Simulation summary

Y2ZrN3 (#164) by mBEEF -> formation energy -1.92 eV/atom
SrCuNiZn2 (#63) by r2SCAN+rVV10 -> formation energy -0.11 eV/atom
KAgF2 (P63/mmc), -1.5% biaxial strain in the (11-20) plane by PBEsol -> mean electronic relative permittivity 2.803, long-wavelength refractive index (mean over directions) 1.674
Au2CuSbSe4 (#121), pressure: 1 GPa by r2SCAN+SOC -> density of states within about 0.2 eV of the Fermi level 0.421 states/eV per atom
ZnAgAsO4 (#63) by r2SCAN+D3(BJ) -> lowest optical phonon at the zone centre (negative if imaginary) 36.60 cm⁻¹, mean electronic relative permittivity 4.087, long-wavelength refractive index (mean over directions) 2.022
ZrMo2O8 (zirconium molybdate) (#15), -2.4% axial strain in the [010] direction by r2SCAN (remark: without LO-TO splitting) -> highest zone-center phonon 1021 cm-1
BaSb2O6 (barium antimonate) (#55) by HISS -> bulk modulus 154 GPa
Ba2CaSbBr2Cl (#123) by HISS -> electron effective mass 0.42 m_e